Calculated properties

Calculations on a (10-10) surface slab of ZnO (zinc oxide) (thickness of about 14 Å, with substitution of the outermost Zn by Mg) with GGA-PBE yield an electron affinity of 3.95 eV.

With GGA-PBE, we obtain for the (100) surface of TiSiO4 (Cmmm) (6.2 Å film) an electron affinity of 4.56 eV.

Calculations on a nanosheet of BiSb3Se4Te2 with r2SCAN+D3(BJ) yield an electron affinity of 4.71 eV.

With RPBE, we obtain for the (11-20) surface of InGaAsSb (R3m) (4.4 Å film) an electron affinity of 3.62 eV.

Calculations on the (11-20) surface of MgO2 (R-3m) (4.8 Å film) with GGA-PBE yield an electron affinity of 2.20 eV.

Calculations on a nanosheet of hexagonal BAs (P63/mmc, No. 194) (thickness of 2 layers) with r²SCAN yield an electron affinity of 4.67 eV.

With PBE+D3(BJ), we obtain for rhombohedral AgBiAsI(11-20) surface (R3m, No. 160) (film thickness 8.3 Å) (remark: doubtful: the cells may differ in a second way, such as a distortion that only some of them made, so their differences needn't come from the stated change) an electron affinity of 4.43 eV.

With HSE06@PBE, we obtain for zinc blende AlAs(110) surface (film thickness 14.2 Å) an electron affinity of 4.21 eV. Experiment gives AlAs (F-43m) an electron affinity of 3.5 eV (300 K).

With HSE06@PBE, we obtain for R-Nb2O5(100) surface (film thickness 19.3 Å) an electron affinity of 3.74 eV. In experiments on Nb2O5 (phase not stated), the electron affinity is 4.33 eV.

Calculations on a nanosheet of WPBr with PW91 (remark: doubtful) yield an electron affinity of 2.92 eV.

Calculations on wurtzite GaAs(10-10) surface (film thickness 10.4 Å) with GGA-PBEsol yield an electron affinity of 3.95 eV. Experiment gives GaAs (F-43m) an electron affinity of 4.07 eV (300 K).

With HSE06@PBE, we obtain for wurtzite ZnTe(10-10) surface (P63mc, No. 186) (film thickness 3.8 Å) an electron affinity of 3.00 eV. As measured, ZnTe (cubic, F-43m) has an electron affinity of 3.5 eV.